{"compound": "P₂Ra₂S₆", "space_group": "R-3m, No. 166", "method": "DFT-HSE06", "computed band-gap energy [eV]": 3.4}
{"compound": "FeB2", "space_group": "Pmma", "method": "DFT-r2SCAN", "maximum local magnetic moment [Bohr magnetons]": 1.56, "magnetisation μ0M [T]": 0.00, "abs((N_↑ − N_↓)/(N_↑ + N_↓)) at EF [%]": 0.00, "energy advantage of parallel spin alignment over the best alternative arrangement [meV per magnetic atom]": -22}
{"compound": "Cr₂TiO₈ (chromium titanium oxide)", "space_group": "P-3m1, No. 164", "method": "r2SCAN+rVV10", "magnetization M [Bohr magnetons per atom]": 0.0}
{"compound": "FeNi3", "space_group": "P4/mmm", "method": "DFT-r2SCAN", "magnetization M [Bohr magnetons per atom]": 1.2, "experimental value": "FeNi3 (Cu3Au type, Pm-3m): saturation moment per atom 1.2 μB (ordered, approximate)"}
{"compound": "Ca7Al4Ge6", "space_group": "C2/m", "method": "DFT-r2SCAN", "incompressibility [GPa]": 52}
{"compound": "Cd₂AlTaO₆ (cadmium aluminum tantalum oxide)", "space_group": "P2₁/c, No. 14", "method": "DD-r2SCANH with spin-orbit coupling", "computed band-gap energy [eV]": 5.0}
{"compound": "Mg₂Sn₅Te₈ (magnesium tin telluride)", "space_group": "P-3m1, No. 164", "system": "(01-16) face", "method": "DFT-PBEsol", "surface energy per unit area [J m⁻²]": 0.2}
{"compound": "AlCaLaO₆Si(1 1 0) surface", "space_group": "F-43m, No. 216", "method": "DFT-r2SCAN", "surface energy per unit area [J m⁻²]": 1.5}
{"compound": "CdVO₃ (cadmium vanadium oxide)", "space_group": "P2₁/c, No. 14", "method": "r2SCAN+U", "ρ_calc [g/cm3]": 6.59}
{"compound": "ordered In₀.₁₂₅Al₀.₈₇₅Sb", "space_group": "Pmn2₁, No. 31", "method": "HSE06 with spin-orbit coupling", "computed band-gap energy [eV]": 1.3}
{"compound": "Li2LaOs2O7", "space_group": "Cmc21", "system": "(311) surface", "method": "DFT-r2SCAN", "remark": "may be polar", "surface energy per unit area [J m⁻²]": 0.9}
{"compound": "FeCo₂Ni₂ intermetallic", "space_group": "P4/mmm, No. 123", "method": "DFT-r2SCAN", "incompressibility [GPa]": 208}
{"compound": "Al₃AsP₂", "space_group": "Cmc2₁, No. 36", "method": "DFT-r2SCAN", "formation energy from the elements [eV per atom]": -0.7}
{"compound": "Cs5BiHfO3", "space_group": "Cmc21", "method": "r2SCAN+rVV10", "formation energy from the elements [eV per atom]": -1.7}
{"compound": "GeSe2", "space_group": "P-3m1", "method": "DFT-HSE06", "computed direct band gap [eV]": 1.08, "computed SOC-corrected band gap [eV]": 0.33, "experimental value": "GeSe2 (P21/c): band gap 2.5 eV (crystalline); GeSe2 (amorphous, glass): optical gap 2.24 eV (approximate)"}
{"compound": "Ni₂PtSi₆ (nickel platinum silicide)", "space_group": "Immm, No. 71", "system": "(1 0 1) face", "method": "RPBE", "RPBE adsorption energy of H [eV]": -0.22, "energy of adsorption of CO (GGA-RPBE) [eV]": -0.05, "ΔE_H* − ΔE_CO* from RPBE [eV]": -0.17}
{"compound": "Ba₇Co₂Nb₂O₂₁Ta₃", "space_group": "R-3m, No. 166", "method": "DFT-r2SCAN", "ρ_calc [g/cm3]": 7.39, "energy above the lowest-energy combination of other phases [meV atom⁻¹]": 39, "E_coh per atom [eV per atom]": 6.45, "DOS at the Fermi level [per eV per atom]": 0.07}
{"compound": "CaHg2ZnTe4", "space_group": "I-42m", "method": "r2SCAN+rVV10", "magnetization M [Bohr magnetons per atom]": 0.0}
{"compound": "pyrite-type lead dioxide", "space_group": "Pa-3, No. 205", "method": "DFT-r2SCAN", "G-modulus [GPa]": 65, "Young's modulus E [GPa]": 172}
{"compound": "tetradymite-type Bi2Te2Se", "space_group": "R-3m", "method": "rev-vdW-DF2", "magnetization M [Bohr magnetons per atom]": 0.0}
{"compound": "Ta₄CoSe₂ (tantalum cobalt selenide)", "space_group": "I4/mmm, No. 139", "method": "r2SCAN+rVV10", "maximum local magnetic moment [Bohr magnetons]": 1.81, "magnetisation μ0M [T]": 0.22, "abs((N_↑ − N_↓)/(N_↑ + N_↓)) at EF [%]": 1, "energy advantage of parallel spin alignment over the best alternative arrangement [meV per magnetic atom]": 7.8}
{"compound": "BaSc7Sb4S4", "space_group": "Pmmm", "method": "DFT-PBEsol", "V/N [A^3/atom]": 22}
{"compound": "AsO₅Sb", "space_group": "P2₁/c, No. 14", "method": "r2SCAN+rVV10", "DOS effective mass of electrons mde [m₀]": 0.36, "m*_DOS,h [m₀]": 8.69, "closest approach in energy of the next band to the lowest conduction band in the vicinity of the CBM [eV]": 1.95, "m*e along the lightest axis [m₀]": 0.33, "m*e along the heaviest axis [m₀]": 0.43, "splitting between the spin-up and spin-down conduction band minima [eV]": 0.00}
{"compound": "TaVNiPt₅ intermetallic", "space_group": "P4/mmm, No. 123", "method": "DFT-r2SCAN", "formation energy from the elements [eV per atom]": -0.6}